{"formula": "β-Si3N4", "sg": "P63/m", "case": "(0001) surface, 4.4 Å film", "xc": "r2SCAN", "VBM depth below vacuum [eV]": 6.03}
{"formula": "trigonal platinum disulphide (PtS2)", "sg": "P-3m1", "case": "isolated sheet, 3-layer", "xc": "rev-vdW-DF2", "VBM depth below vacuum [eV]": 5.49}
{"formula": "(010)-oriented cotunnite-type calcium dihydride surface", "case": "d_slab = 5.3 Å", "xc": "RPBE", "VBM depth below vacuum [eV]": 4.25}
{"formula": "ordered Sb2Se1.5Te1.5", "case": "isolated sheet", "xc": "LDA", "remark": "doubtful", "VBM depth below vacuum [eV]": 4.70}
{"formula": "(001)-oriented rutile zinc(II) fluoride surface", "sg": "P42/mnm", "case": "d_slab = 7.8 Å", "xc": "PBEsol", "VBM depth below vacuum [eV]": 7.49}
{"formula": "rhombohedral ordered In0.5Ga0.5O", "sg": "R3m", "case": "isolated sheet, 2-layer", "xc": "LDA", "remark": "doubtful", "VBM depth below vacuum [eV]": 6.04}
{"formula": "Na3VO4", "sg": "I-42m", "case": "(100) surface, 5.0 Å film", "xc": "r2SCAN", "VBM depth below vacuum [eV]": 4.84}
{"formula": "(110)-oriented tetragonal ordered Sn0.25Si0.25Ge0.5 surface", "sg": "I-42d", "case": "H-capped slab of thickness 8.3 Å", "xc": "PBE", "VBM depth below vacuum [eV]": 4.59}